[DFT (PBEsol)] Mg2SiGeO6 in Cm: effective mass of electrons = 0.37 m0
[GLLB-SC] In2 S1 Se1 in P3m1, isolated sheet, 3 layers thick: effective mass of electrons = 0.20 m0
[DFT-LDA] gallium sulfide (GaS) in P6̄m2, isolated sheet, 2 layers thick: effective mass of electrons = 0.52 m0
[DFT-LDA] B1 N1 in Fmm2, isolated sheet, number of layers: 1: effective mass of electrons = 0.88 m0
[SCAN] molybdenum tungsten sulfide (MoW₂S₆) in Cm (remark: doubtful): effective mass of electrons = 0.51 m0
[DFT (r2SCAN)] Ca1 Hf1 O6 Pb1 Zr1 in R3m (remark: doubtful): effective mass of electrons = 0.46 m0
[DFT (PBE)] Ge2 Se1 Sn1 Te2 in P3m1: effective mass of electrons = 0.17 m0
[r²SCAN+D3(BJ)] magnesium chloride (MgCl₂) in Pmma, isolated sheet, 3 layers thick: effective mass of electrons = 0.37 m0
[DFT (PBE)] O3 S1 Yb4 in Pm3̄m: effective mass of electrons = 0.42 m0
[DFT (PBE)] Cd6TeSSe4 in Cm: effective mass of electrons = 0.06 m0
[rev-vdW-DF2] nickel titanium chloride (NiTiCl₆) in R3 (remark: doubtful): effective mass of electrons = 5.09 m0
[DFT-LDA] lithium tantalum niobium oxide (Li₂TaNbO₆) in R3 (remark: doubtful): effective mass of electrons = 1.23 m0